| Formula | Space group | Case | Method | Remark | Result |
|---|---|---|---|---|---|
| decomposition of chemisorbed or physisorbed Al(C₂H₅)₃F to surface-bound Al(C₂H₅)₃ and F on Al/Ru-terminated RuAl(110) | - | - | harmonic transition-state theory on rev-vdW-DF2 | this method missed its lab check on barriers; a bond is so stretched that an adsorbate may be little more than its pieces | log10 of the forward rate constant in s⁻¹ at 200 °C 9.6; log10 of the forward rate constant in s⁻¹ at 300 °C 10.2; log10 of the forward rate constant in s⁻¹ at 400 °C 10.6 |
| a-Si₄O₅N₂ | - | one H2O molecule, at one cell's bottleneck, in a ring of 7 Si, 3 N and 4 O atoms, centred 2.07 Å from the nearest atom of the undisturbed glass, closest contact H to O 1.73 Å | transition-state theory on r2SCAN+rVV10 | not checked against measurements; a learned potential made the glass; may hold only below about 10^2 Pa; for the intact gas, which may also react with the glass; a lower path may be missing; uncertain by an order of magnitude or more; a real film may be far more permeable | base-10 logarithm of the gas permeability of that cell in mol/(m·s·Pa) at 25 °C in the dilute limit -33.3 |
| Ru(0001)-(1×1)-H with H in all fcc hollows | - | Si atom (in C8H22N2Si; bonded to H and 2 N, and to 2 Ru of the surface) of reacted SiH2(NHtBu)2 (turned into C8H23N2Si (with H from the slab, on Ru)), coverage = 0.63/nm2 | RPBE ΔSCF on r2SCAN+rVV10 geometries | not checked against measurements; other products may be lower | core-level Si 2p3/2 binding-energy shift (relative to Si bonded to 2 H and 2 N in gaseous SiH2(NHtBu)2, after adding the adsorbate-free surface's work function) -0.12 eV |
| wurtzite AlN | - | Sc(Al)-V(Al) associate, charge 0, spin 3/2, about Cs symmetry, nucleus: Al with 4 N at 1.88 to 1.89 Å, 1.89 Å from the atom with the most spin, mean of 2 alike | DFT-HSE06 | - | quadrupole coupling constant C_Q(²⁷Al) 3.22 MHz; quadrupolar asymmetry parameter η_Q 0.55; Voronoi spin population of the atom 0.004 electrons; net s-electron spin within the atom's projector augmented-wave sphere -0.003 electrons; integrated p spin density inside the atomic PAW sphere -0.003 electrons; atomic d spin population ρ_d (PAW sphere) 0.005 electrons |
| otherwise clean GaP(110) | - | reaction C2H5* + H* → C2H6(g) (recombinative desorption) at two bonded surface atoms (Ga-C2H5 and P-H), 1.25 nm² cell | transition-state theory on rev-vdW-DF2//r2SCAN+rVV10 | r2SCAN+rVV10 missed its lab check on barriers; a higher saddle may lie on the way | lg(k/s⁻¹) for passage through the transition state at 400 °C 0.5; lg(k/s⁻¹) for passage through the transition state at 550 °C 2.7; lg(k/s⁻¹) for passage through the transition state at 700 °C 4.2 |
| c-BN | - | Si(B)-V(B) associate, charge -2, atom: Si with 4 N at 1.61 to 1.74 Å, part of the defect | PBEsol ΔSCF on r2SCAN geometries | such values missed their lab check; the frozen core may make Si's shifts 10 to 20% too large | ΔE_B(Si 2p) relative to Si_B (q = +1) -2.40 eV |
| amorphous Ga-Zn-O with Ga:Zn = 1:2 | - | Zn atom (bonded to 4 O at 1.92 to 2.03 Å), quenched structure 4, no defects | r2SCAN with semicore states | such values missed their lab check; a learned potential made the glass; the sign means little, as η is near 1 | ⁶⁷Zn NMR quadrupolar coupling parameter C_Q 17.8 MHz |
| the reaction TiCl4(g) + 5/2 SiH3N(CH3)2(g) → TiSi2(s) + 5/2 CH3NCH2(g) + 1/2 SiCl2(g) + 7/2 H2(g) + 3 HCl(g) | - | - | r2SCAN+rVV10//rev-vdW-DF2 | this method missed its lab check, putting depositions too far uphill | reaction energy (electronic) 7.14 eV; Gibbs free energy of reaction at 200 °C and 1 bar partial pressure of each gas 2.96 eV; Gibbs free energy of reaction at 300 °C and 1 bar partial pressure of each gas 2.22 eV; Gibbs free energy of reaction at 400 °C and 1 bar partial pressure of each gas 1.46 eV |
| beta-Ga₂O₃ | C2/m | Ti(Ga), charge 0, spin 1/2, on the Ga site with 6 O at a mean 2.00 Å, about Cs symmetry, nucleus: Ti with 6 O at 1.96 to 2.14 Å, part of the defect and with the most spin | DFT-HSE06 | transition-metal guests' couplings missed their lab check; much of the isotropic part may be the PAW potential's error; the orbital term is left out, and may be large | principal value of A(⁴⁷Ti) with the smallest magnitude 17.5 MHz; principal titanium-47 hyperfine parameter of intermediate magnitude 28.4 MHz; principal titanium-47 hyperfine parameter of greatest magnitude 75.1 MHz; core-polarization (CP) term of the ⁴⁷Ti contact hyperfine interaction 60.8 MHz |
| amorphous hydrogenated silicon carbide (a-SiC:H) containing 42 at.% hydrogen (Si₄₀C₄₄H₆₀ model) | - | reaction Si-Si + CH3OH → Si-OCH3 + H-Si of one molecule with one Si-Si bond, at one 2.47 Å bond picked as typical, with the attacked Si bonded to 3 C and 1 Si, and the leaving Si to 3 C and 1 Si at angles of 101°, 110° and 119° to the bond, before the molecule comes | r2SCAN+rVV10 | the glass is a bond-switching model | net charge on the attacked Si by Bader partitioning 2.02 e; net Bader charge on the departing Si 1.96 e |
| the gas-phase dissociative ionization e⁻ + InCl2(hfac) → InCl2 + hfac⁺ (rearranged) + 2 e⁻ | - | hfac: hexafluoroacetylacetonato | B2GP-PLYP-D3(BJ)//ωB97X-D3(BJ) | not checked against measurements | thermochemical threshold at 0 K 13.92 eV |
| lone Ge adatom on the bare (010) face of NiSi (space group No. 62 in the Pnma setting, b shortest) | - | - | transition-state theory on r2SCAN+rVV10 | this method missed its lab check on barriers; probably depends on the cell's size; the thin slab distorts; the surface is metastable, as it has a lower form | single-path hopping rate in the second most favorable direction at 25 °C 1.4e-05 s⁻¹; single-path hopping rate in the second most favorable direction at 100 °C 0.046 s⁻¹; single-path hopping rate in the second most favorable direction at 250 °C 460 s⁻¹; single-path hopping rate in the second most favorable direction at 400 °C 76000 s⁻¹ |